Computed values

1. alpha-phase Al2O3 with a clean exposed (1-102) plane, ordered monolayer of the carboxylic acid C5H10O2 (R-COOH → RCOO* + H*, R = butyl, H* on a surface anion), 4.11 molecules per square nanometre, with 1 in the computational cell: rev-vdW-DF2 (remark: this kind of calculation missed its lab check; such tilts were far too large) chain tilt with respect to the substrate normal 44 deg
2. clean Ag(111), ordered monolayer of the phosphonic acid C7H9O3P (R-PO(OH)2 → RPO3H* + ½ H2, R = benzyl), 3.47 molecules per square nanometre, with 1 in the computational cell: rev-vdW-DF2 (remark: this kind of calculation missed its lab check; such tilts were far too large) chain tilt with respect to the substrate normal 65 deg
3. clean GaN(10-10), ordered monolayer of the thiol C10H5F17S (R-SH → RS* + H*, R = 1H,1H,2H,2H-perfluorodecyl, H* on a surface anion), 2.03 molecules per square nanometre, with 1 in the computational cell: rev-vdW-DF2 (remark: this kind of calculation missed its lab check; such tilts were far too large) chain tilt with respect to the substrate normal 63 deg
4. clean Cu(110), ordered monolayer of the thiol C10H5F17S (R-SH → RS* + ½ H2, R = 1H,1H,2H,2H-perfluorodecyl), 2.79 molecules per square nanometre, with 1 in the computational cell: rev-vdW-DF2 (remark: this kind of calculation missed its lab check; without the metal adatoms that real thiolates bind; such tilts were far too large) chain tilt with respect to the substrate normal 48 deg